DFT results

crystal  symmetry  case  functional  remark  result
tetragonal Al<sub>3</sub>IrNiPt  No. 99  neutral Ni<sub>Al</sub> defect (next to 5 Al, 4 Ni and 4 Pt), 24-atom supercell  PBEsol  -  density of states within about 0.4 eV of the Fermi energy 0.414 states/eV per atom
rhombohedral NbSSe  No. 160  sheet, 4L  PBE  -  density of states within about 0.2 eV of the Fermi energy 0.880 states/eV per atom
hexagonal ordered Ge<sub>0.75</sub>Si<sub>0.25</sub>  No. 186  (10-10) facet, film thickness: 13.7 Å, termination: H  TPSS  -  electron affinity 3.71 eV
Hf2Ta3C5  Immm  neutral Hf vacancy, 30-atom cell  PBEsol  -  mean radial displacement of the defect's first coordination shell (positive outward) 0.054 Å; max. displacement of host atoms 0.088 Å
Al2CS  R3m  neutral Al vacancy (3-fold site), 28-atom cell, from the pure elements  PBE+D3(BJ)  doubtful: it includes the strain energy of another functional's geometry  ΔE<sub>f</sub> 5.92 eV
rhombohedral FeNi  No. 166  -  PBEsol  -  ΔE<sub>f</sub> 0.03 eV/atom
tetragonal BiHfPt  No. 107  (110) facet, slab thickness = 4.8 Å  r2SCAN  doubtful  density of states within about 0.2 eV of the Fermi energy 0.567 states/eV per atom
orthorhombic CGeSi<sub>2</sub>  No. 31  (100) facet, slab thickness = 3.4 Å  WC  -  IP 4.85 eV
monoclinic RhSi  No. 14  (010) facet, slab thickness = 4.6 Å  PBE  -  workfunction 4.77 eV
Ca4CTeI2  C2/m  (010) surface, 10.4 Å film  SevenNet-l3i5 (machine-learned potential)  -  surface energy σ 0.37 J/m2
α-MoSi<sub>2</sub>  -  (110) facet, slab thickness = 13.5 Å  LDA  doubtful: it includes the strain energy of another functional's geometry  surface energy σ 2.51 J/m2
tetragonal AuPb<sub>4</sub>Rh  No. 97  -  PBEsol  -  density of states within about 0.2 eV of the Fermi energy 0.514 states/eV per atom
monoclinic Bi<sub>2</sub>S<sub>3</sub>Sb<sub>2</sub>SeTe<sub>2</sub>  No. 6  -  PBE+D3(BJ)  -  E<sub>mix</sub> (ref. BiSbSe<sub>2</sub>Te and BiSbS<sub>2</sub>Te, both P2/m) -0.313 meV per atom
In4GaP5  Cm  neutral In-on-P antisite (site 1 of 5), 30-atom cell, from the pure elements  PBE+D3(BJ)  doubtful: it includes the strain energy of another functional's geometry  ΔE<sub>f</sub> 2.88 eV
W2Si3C5  R3m  In substituting for Si (site 2 of 3), 1 in 12  BLYP  -  density of states within about 0.4 eV of the Fermi energy 0.304 states/eV per atom
orthorhombic Al<sub>6</sub>CoNi<sub>3</sub>Ru<sub>2</sub>  No. 65  neutral C<sub>i</sub> defect, 36-atom supercell  r2SCAN  -  density of states within about 0.4 eV of the Fermi energy 0.386 states/eV per atom
orthorhombic Co<sub>2</sub>Fe<sub>5</sub>  No. 69  Zn<sub>Co</sub> defect, 12.5% Zn doping  PBEsol  -  density of states within about 0.4 eV of the Fermi energy 0.960 states/eV per atom; near-E<sub>F</sub> spin polarization -21.80 %; total spin magnetic moment of the cell 60.54 μ_B; maximum local spin moment 2.579 μ_B
L11 PdPt  No. 166  neutral v<sub>Pd</sub> defect, 32-atom supercell  PBE  doubtful  density of states within about 0.4 eV of the Fermi energy 1.505 states/eV per atom
orthorhombic Ge<sub>2</sub>HfPt  No. 31  (010) facet, slab thickness = 11.5 Å  PBEsol  -  ⟨d<sub>NN</sub>⟩ 2.603 Å; film thickness t from the outermost nuclear positions 9.987 Å; minimum distance between any two atoms 2.526 Å
rhombohedral BiSbSe<sub>2</sub>Te  No. 160  sheet, number of layers: 1  RPBE+D3  -  cleaving energy 0.30 J/m2
Sc2CO  R-3m  (10-10) surface, 4.6 Å film  r2SCAN  -  ⟨d<sub>NN</sub>⟩ 2.072 Å; film thickness t from the outermost nuclear positions 4.715 Å; minimum distance between any two atoms 2.009 Å
rock-salt LaAs  Fm-3m  (001) surface, 12.2 Å film  PBEsol  -  workfunction 3.72 eV
CuPt-ordered In<sub>0.5</sub>Ga<sub>0.5</sub>P  No. 160  (11-20) facet, slab thickness = 8.0 Å  AM05  -  electron affinity 3.94 eV
Bi2Sb2Se3Te3  Pm  -  PBE+D3(BJ)  doubtful: the gap is so narrow that the bands may be inverted  conduction-band effective mass 0.17 m₀